Simulation summary

## a-In–Ga–Zn–O with cation ratio In:Ga:Zn = 1:3:6, Zn atom (bonded to 3 O and 1 H; to 4 O without the defect; 1.82 Å from the defect) at an O vacancy holding one H (charge +1; as H on metal; the missing O was bonded to 1 In, 2 Ga and 1 Zn; nearest metals Ga at 1.8 Å, Zn at 1.9 Å, In at 2.6 Å, Ga at 2.9 Å and Ga at 3.3 Å)
LAK on r2SCAN geometries results
remark: such values missed their lab check; a learned potential made the glass; includes a lasting rearrangement of the glass
C_Q(⁶⁷Zn): 23.1 MHz

## B_Si at the (011) twin boundary of MnP-type NiSi, solute coverage of one atom per 0.66 nm²
RPBE results
remark: not checked against measurements
E_seg at the most stable segregation site, relative to a substitutional site in bulk NiSi (negative if bound): -0.18 eV

## Si(100)-(2×1):F with one F on each dimer atom, etch step (*Si)SiF3 + HF(g) → *SiH + SiF4(g) (HF breaking the last Si-Si back bond; once the site has reacted with 2 F2), cell area 1.18 nm²
transition-state theory on ωB97M-V//r2SCAN+rVV10 with a CCSD(T) cluster correction results
remark: r2SCAN+rVV10 missed its lab check on barriers
log10 r (r in s⁻¹ per free site) from the gas phase at 1 Torr, 25 °C: -23.1
log10 r (r in s⁻¹ per free site) from the gas phase at 1 Torr, 250 °C: -12.2
log10 r (r in s⁻¹ per free site) from the gas phase at 1 Torr, 600 °C: -6.3
log10 k_ads→TS (s⁻¹) at 25 °C, adsorbed state as reactant: -16.8
log10 k_ads→TS (s⁻¹) at 250 °C, adsorbed state as reactant: -4.5

## unpassivated Ru(0001) surface, reaction WF6 → WF5* + F* (dissociative adsorption), surface supercell of 1.01 nm²
rev-vdW-DF2//r2SCAN+rVV10 results
remark: r2SCAN+rVV10 missed its lab check on barriers; a higher saddle may lie on the way; the saddle covers only a later part of the step
E_a (relative to the adsorbed state): 0.08 eV
ΔE‡ measured from the infinitely separated reactants: -0.54 eV
reverse activation barrier E_a(rev): 0.23 eV

## a-InGaZnO₄ (low density, 4.75 g/cc), O atom (bonded to 1 In, 1 Ga and 2 Zn; 3.40 Å from the defect) at an O vacancy holding one H (charge +1; as H on metal; the missing O was bonded to 1 Ga and 2 Zn; nearest metals Ga at 1.8 Å, Zn at 2.1 Å, Zn at 2.8 Å, In at 3.1 Å and Ga at 3.7 Å)
r2SCAN results
remark: such values missed their lab check; a learned potential made the glass
C_Q(¹⁷O): 2.93 MHz
η_Q: 0.41

## SiO₂(101) (α-cristobalite, 4.9 Si–CH₃ nm⁻²), C atom (in C4F6; bonded to 2 F and C, and to C of the surface) of reacted hexafluorobutadiene (turned into C5H3F6 (with CH3 from the slab, on Si)), areal coverage of 0.61 per square nanometer
PBEsol ΔSCF on r2SCAN+rVV10 geometries results
remark: not checked against measurements; other products may be lower
BE(C 1s) − BE(C 1s, C bonded to 2 F and C in C₄F₆ gas): -1.32 eV

## zinc-blende SiC, Pd at an interstitial site
HSE06 results
shortest Pd–C bond length, q = +2: 1.86 angstrom
shortest Pd–C bond length, q = +1: 1.96 angstrom
shortest Pd–C bond length, q = 0: 2.07 angstrom

## homogeneous gas-phase ligand metathesis ZrCl₄ + SiH₃N(CH₃)₂ → Zr(N(CH₃)₂)Cl₃ + SiH₃Cl
r2SCAN-D4//ωB97X-D3(BJ) results
remark: not checked against measurements
H(products) − H(reactants) at 298 K: 17.4 kJ/mol

## HfZrO4 [Pc], Fe on Hf's site, polar orthorhombic phase, Hf and Zr in alternate (001) planes, charge -1, spin 5/2, about C1 symmetry, nucleus: O with 1 Hf at 2.02 Å, 1 Fe at 2.07 Å and 1 Zr at 2.12 Å, 2.07 Å from the atom with the most spin
HSE06 results
net p-electron spin within the atom's projector augmented-wave sphere: 0.081 electrons

## hydroxylated α-Al₂O₃(0001) surface with 15.3 bridging OH groups per nm², B atom (in B2H5; bonded to 3 H and B, and to O of the surface) of the adsorbed product of the step O-H* + B2H6 → O-B2H5* + H2, areal coverage of 0.73 per square nanometer
r2SCAN ΔSCF on r2SCAN+rVV10 geometries results
remark: not checked against measurements; the product may have lower forms
BE(B 1s) − BE(B 1s, B bonded to 4 H and B in B₂H₆ gas): -0.94 eV
initial-state B 1s binding energy shift with respect to B bound to 4 H and another B in gaseous B₂H₆: 0.27 eV
final-state contribution to the B 1s core-level shift relative to B bonded to 4 H and B in gas-phase B₂H₆: -1.21 eV

## β-Ga₂O₃ (4̄01) twin boundary
HSE06 results
remark: not checked against measurements
work of separation (W_sep): 0.89 J/m²

## clean TiN(100), reaction Mo(MeCp)(CO)2(NO) → O* + C8H7MoNO2* (Mo(MeCp)(CO)2(NO) = dicarbonyl(methylcyclopentadienyl)(nitrosyl)molybdenum) at a full inhibitor layer of bis(dimethylamino)dimethylsilane (bound by SiMe2(NMe2)2 → SiC4H12N* + C2H6N*; 1.1 per nm²), less one molecule per cell,, supercell area of 1.78 nm²
rev-vdW-DF2//r2SCAN+rVV10 results
remark: not checked against measurements; an unconfirmed saddle; its electronic state is in doubt
transition-state level, with the zero of energy at the separated reactants: -1.81 eV
activation energy E_a referenced to the adsorbed state: 0.59 eV
transition-state destabilization by the inhibitor (positive if raised), inhibited minus uninhibited surface at their respective best sites: -0.06 eV

## amorphous HfO₂ with 6.7 OH per 100 Å² of surface, reaction MoO2Cl2 → MoO2Cl* + Cl* at a full inhibitor layer of butanethiol (bound by BuSH + OH* → C4H9S* + H2O; 3.3 per nm²), less one molecule per cell,, supercell area of 1.19 nm²
rev-vdW-DF2//r2SCAN+rVV10 results
remark: not checked against measurements; in the adsorbed product the ligand only bridges to the surface; one patch of a glass that a learned potential made
ΔE_r for forming the adsorbed products from the non-interacting reactants: -1.06 eV

## reaction MoF6(g) + 2 NH3(g) → Mo(s) + N2(g) + 6 HF(g)
RPBE//rev-vdW-DF2 results
remark: this method missed its lab check, putting depositions too far uphill
electronic reaction energy ΔE_r: 2.75 eV
ΔG at 200 °C with each gas at 1 bar: -0.16 eV
ΔG at 300 °C with each gas at 1 bar: -0.71 eV
ΔG at 400 °C with each gas at 1 bar: -1.27 eV

## cubic BP, Sb replacing P, uncharged defects at 1E20/cm3, 300 K, relaxation-time approx.
HSE06 (partly with r2SCAN force constants) + T-matrix and Boltzmann transport results
remark: the same calculation in r2SCAN missed its lab check
50% accumulation frequency of the lattice thermal conductivity: 6.1 THz
phonon mean free path at 50% cumulative thermal conductivity: 100 nm

## monoclinic (P21/c) ZrO₂ supercell with 6.25 La atoms per 100 cation sites and 1.56 compensating vacancies per 100 O sites, with the dopants filling consecutive cation planes stacked along [001] of the polar phase, fully relaxed Zr₃₀La₂O₆₃ supercell
r2SCAN+rVV10 results
remark: not checked against measurements
minimum pseudocubic lattice parameter: 5.170 angstrom
pseudocubic lattice parameter b_pc, with a_pc ≤ b_pc ≤ c_pc: 5.260 angstrom
largest pseudocubic lattice parameter: 5.311 angstrom